First-principles data

Nd5CuBi3 [P63/mcm], (0001) surface; r²SCAN+rVV10; surface energy per unit area 1.0 J/m^2
Y5AuTe4 [I4/m], (310) surface; r²SCAN+rVV10; surface energy per unit area 0.8 J/m^2
Hg2 Mg1 Te3 [Cc], (22-1) facet; r²SCAN+rVV10; surface energy per unit area 0.4 J/m^2
GdFeO3-type LaTiO₃, (010) facet; r2SCAN meta-GGA; surface energy per unit area 1.4 J/m^2
CsCl-type SrO, (221) facet; r2SCAN meta-GGA (remark: perhaps lowered by a distortion); surface energy per unit area 0.6 J/m^2
Ag6 Au2 Pd3 [P-1], (021) facet; r2SCAN meta-GGA; surface energy per unit area 1.1 J/m^2
cubic perovskite LaAlO₃, (110) facet; r2SCAN meta-GGA; surface energy per unit area 1.6 J/m^2
Al1 La3 Te6 [Cmc2₁], (110) facet; r²SCAN+rVV10; surface energy per unit area 0.5 J/m^2
Al1 P3 Si1 [Pnma], (001) facet; r2SCAN meta-GGA; surface energy per unit area 0.8 J/m^2
Cu6 Mo1 O8 [Pm-3], (211) facet; r2SCAN meta-GGA; surface energy per unit area 0.8 J/m^2
Te3 Zr2 [P-31c], (11-22) facet; r2SCAN meta-GGA; surface energy per unit area 0.5 J/m^2
brownmillerite-type Ca₂Al₂O₅, (011) facet; r2SCAN meta-GGA (remark: may be polar); surface energy per unit area 1.7 J/m^2
Mg1 Ni4 Sc3 [R-3m], (11-20) facet, NM calculation; r2SCAN meta-GGA; surface energy per unit area 1.4 J/m^2
Ca2 O12 Sr1 Y6 [P-6], (10-10) facet; r2SCAN meta-GGA; surface energy per unit area 1.0 J/m^2
hexagonal perovskite Ba₅Ta₄O₁₅, (0001) facet; r2SCAN meta-GGA; surface energy per unit area 0.7 J/m^2
A15 V3Ge [Pm-3n], (100) surface; r2SCAN meta-GGA; surface energy per unit area 2.3 J/m^2
Ni2 Sn1 Y2 [Immm], (013) facet, NM calculation; DFT (PBEsol); surface energy per unit area 1.4 J/m^2
B2 ScAl, (110) facet; r²SCAN+rVV10; surface energy per unit area 1.5 J/m^2
As2 Pd2 Sr1 [I4/mmm], (103) facet; DFT (PBEsol); surface energy per unit area 0.7 J/m^2
α-Ti [P63/mmc], (10-12) surface; r2SCAN meta-GGA; surface energy per unit area 2.2 J/m^2; vs observed: Ti (P63/mmc): mean surface energy = 1.7 J/m²
Bi1 In1 Ti6 [Pm-3], (111) facet; r2SCAN meta-GGA; surface energy per unit area 1.7 J/m^2
Mg3TaIr4 [Im-3m], (110) surface; r2SCAN meta-GGA; surface energy per unit area 2.2 J/m^2
Mg3 O4 Zn1 [Pmn2₁], (100) facet; r²SCAN+rVV10; surface energy per unit area 1.6 J/m^2
In1 O2 Sn1 [R-3m], (01-15) facet; r2SCAN meta-GGA; surface energy per unit area 0.5 J/m^2